Computed values

| Compound | Symmetry | Method | Absorption of a small sphere in water (400 to 700 nm) [μm²/μm³] | Absorption of a small sphere in water (700 to 1350 nm) [μm²/μm³] |
|---|---|---|---|---|
| Y5CuSe4 | C2/m | r2SCAN | 29 | 10 |
| Pd₁₂AuIn₃ | P4/mmm | r2SCAN | 19 | 4.6 |